According to PBEsol on r2SCAN geometries, Zn diffusing by the vacancy mechanism in IrO2 [#136] (on Ir's site, paired with a vacancy of Ir) (remark: the same calculation in r2SCAN missed its lab check; a structure wasn't relaxed in its final electronic state) has an activation energy of diffusion at a fixed vacancy concentration of 4.12 eV.
According to PBEsol on r2SCAN geometries, Os migration by the vacancy mechanism in RhSi [Pnma] (on Rh's site, paired with a vacancy of Rh, axes b < a < c) (remark: the same calculation in r2SCAN missed its lab check) has an activation energy of diffusion at a fixed vacancy concentration of 3.10 eV.
At the optB86b-vdW on r2SCAN geometries level, Bi diffusing by the vacancy mechanism in NiAl [#221] (starting from Bi on Ni's site and a vacancy of Ni, whose lowest pair has Bi moved to Al's site) (remark: the same calculation in r2SCAN missed its lab check; may not be converged with the cell's size; an upper bound) shows an activation energy of diffusion at a fixed vacancy concentration of 1.64 eV.
According to optB86b-vdW on r2SCAN geometries, Os migration by the vacancy mechanism in TiSi [Pnma] (on Ti's site, paired with a vacancy of Ti, axes b < c < a) (remark: the same calculation in r2SCAN missed its lab check) has an activation energy of diffusion at a fixed vacancy concentration of 2.70 eV.
According to optB86b-vdW on r2SCAN geometries, Bi diffusing by the vacancy mechanism in Pd2Si [#189] (on Pd's site, paired with a vacancy of Pd) (remark: the same calculation in r2SCAN missed its lab check) has an activation energy of diffusion at a fixed vacancy concentration of 0.78 eV.
At the PBEsol on r2SCAN geometries level, Ga migration by the vacancy mechanism in WC [P-6m2] (on W's site, paired with a vacancy of W) (remark: the same calculation in r2SCAN missed its lab check) shows an activation energy of diffusion at a fixed vacancy concentration of 2.74 eV.
At the RPBE on r2SCAN geometries level, La diffusing by the vacancy mechanism in HfC [#225] (on Hf's site, paired with a vacancy of Hf) (remark: the same calculation in r2SCAN missed its lab check; an upper bound; a lower path may be missing) shows an activation energy of diffusion at a fixed vacancy concentration of 2.38 eV.
At the PBEsol on r2SCAN geometries level, Sn diffusing by the vacancy mechanism in VN [#187] (on V's site, paired with a vacancy of V) (remark: the same calculation in r2SCAN missed its lab check; a structure wasn't relaxed in its final electronic state) shows an activation energy of diffusion at a fixed vacancy concentration of 2.17 eV.
According to PBEsol on r2SCAN geometries, Li diffusing by the vacancy mechanism in W2C [#162] (on W's site, paired with a vacancy of W) (remark: the same calculation in r2SCAN missed its lab check) has an activation energy of diffusion at a fixed vacancy concentration of 3.00 eV.
At the PBEsol on r2SCAN geometries level, Sn migration by the vacancy mechanism in RuTi [Pm-3m] (on Ru's site, paired with a vacancy of Ru) (remark: the same calculation in r2SCAN missed its lab check; a structure wasn't relaxed in its final electronic state; an upper bound) shows an activation energy of diffusion at a fixed vacancy concentration of 4.02 eV.
At the optB86b-vdW on r2SCAN geometries level, La migration by the vacancy mechanism in MoP [P-6m2] (on Mo's site, paired with a vacancy of Mo) (remark: the same calculation in r2SCAN missed its lab check; a structure wasn't relaxed in its final electronic state; a saddle isn't fully relaxed; an upper bound) shows an activation energy of diffusion at a fixed vacancy concentration of 3.48 eV.
At the optB86b-vdW on r2SCAN geometries level, Rh diffusing by the vacancy mechanism in TaC [#225] (on Ta's site, paired with a vacancy of Ta) (remark: the same calculation in r2SCAN missed its lab check) shows an activation energy of diffusion at a fixed vacancy concentration of 4.38 eV.